Formula & Symmetry & Functional & Remark & Result \\
\hline
orthorhombic Cu$_{3}$La$_{2}$Ge & Pmm2 & hybrid DFT (HSE06) & - & D(E) averaged from about 0.2 eV below to about 0.2 eV above E$_{F}$ 0.465 states/eV per atom \\
monoclinic BiBa & C2/m & SG4 & - & D(E) averaged from about 0.2 eV below to about 0.2 eV above E$_{F}$ 0.358 states/eV per atom; mean carrier speed at the Fermi energy 3.367 10⁵ m/s \\
trigonal Ga$_{3}$PSb$_{2}$ & P3m1 & DFT-PBEsol & - & D(E) averaged from about 0.2 eV below to about 0.2 eV above E$_{F}$ 0.050 states/eV per atom \\
tetragonal AgCo$_{3}$Ru$_{2}$ & P4/mmm & DFT-PBEsol & doubtful & D(E) averaged from about 0.2 eV below to about 0.2 eV above E$_{F}$ 1.246 states/eV per atom; spin polarisation of the electronic states near the Fermi level -9.27 %; Voigt–Reuss–Hill shear modulus 122.7 GPa; E$_{VRH}$ 309.2 GPa; elastic stiffness coefficient c$_{11}$ 427.4 GPa; elastic stiffness coefficient c$_{12}$ 59.24 GPa \\